Calculated properties

reaction Si3H8* → SiH3SiH2* + SiH3* on Ni/Si-terminated NiSi(111) precovered with 1.9 (EtCp) per nm², 1.54 nm² cell by rev-vdW-DF2 (remark: the barrier may be too high, as the path starts above the reactants' lowest state; the saddle has no imaginary mode on a rigid slab; an earlier saddle may be higher) -> r‡(Si–Si), breaking bond 3.15 Å, q$_{ads}$(TS), net Bader charge -0.55 e, E$_{ZPE}$(TS) − E$_{ZPE}$(IS) 0.00 eV
SiH$_{3}$SiH$_{2}$SiH$_{2}$(ads) → SiH$_{3}$SiH$_{2}$(ads) + SiH$_{2}$(ads) on mixed-terminated (Co/Si) CoSi$_{2}$(110) by rev-vdW-DF2 (remark: the barrier may be far too high, as the path may not begin at the reactant's lowest pose) -> r‡(Si–Si), breaking bond 3.37 Å, magnitude of the TS imaginary frequency with the slab atoms held fixed 57 cm-1, q$_{ads}$(TS), net Bader charge 0.27 e, E$_{ZPE}$(TS) − E$_{ZPE}$(IS) 0.09 eV
SiH$_{3}$SiH* dissociation into SiH$_{3}$* + SiH* on the silicon-terminated (210) surface of HfSi (b < c < a setting) by rev-vdW-DF2 -> r‡(Si–Si), breaking bond 2.74 Å, magnitude of the TS imaginary frequency with the slab atoms held fixed 72 cm-1, q$_{ads}$(TS), net Bader charge -0.96 e, E$_{ZPE}$(TS) − E$_{ZPE}$(IS) -0.05 eV